First-principles data

Calculations on a B interstitial (Bᵢ) in amorphous Al₁₈.₁₈O₆₃.₆₄Zr₁₈.₁₈ (mean of the individual site values) with HSE06 (remark: this method failed its lab check; a learned potential made the glass) yield a transition level above valence band (+2/+1) of 3.76 eV, a transition level below conduction band (+2/+1) of 1.51 eV, a transition level above valence band (+3/+1) of 3.88 eV and a transition level below conduction band (+3/+1) of 1.39 eV.

Calculations on a Ru interstitial (Ruᵢ) in amorphous Hf₃₃.₃₃O₆₆.₆₇ (mean of the individual site values) with HSE06 (remark: this method failed its lab check; a learned potential made the glass) yield a transition level above valence band (+4/+3) of 1.32 eV, a transition level below conduction band (+4/+3) of 4.30 eV, a transition level above valence band (+3/+2) of 2.03 eV, a transition level below conduction band (+3/+2) of 3.58 eV, a transition level above valence band (+2/+1) of 3.22 eV and a transition level below conduction band (+2/+1) of 2.40 eV.

Calculations on interstitial B in amorphous Si3N4 (mean over sites) with r²SCAN (remark: the same calculation in HSE06 failed its lab check in oxides; a learned potential made the glass) yield a transition level above valence band (+3/+2) of 0.48 eV, a transition level above valence band (+2/+1) of -0.08 eV and a transition level above valence band (+3/+1) of 0.20 eV.

Calculations on niobium substituting for gallium in InGaZnO glass (atomic ratio In:Ga:Zn:O = 14.3:14.3:14.3:57.1) (mean of the individual site values) with HSE06 (remark: this method failed its lab check; a learned potential made the glass; only 1 of 6 sites gave a value) yield a transition level above valence band (+2/+1) of 2.84 eV and a transition level below conduction band (+2/+1) of -0.14 eV.